Computed values

| compound | symmetry | theory | mixing energy relative to ZrAuCu4 and ZrAuNi4 in the F-43m structure [meV per atom] |
|---|---|---|---|
| ZrAuCuNi3 | R3m | DFT (PBEsol) | -2.717 |